{"compound": "CaTi2S5", "space_group": "C2", "method": "GFN1-xTB (tight binding)", "mean atomic volume [Å^3/atom]": 18}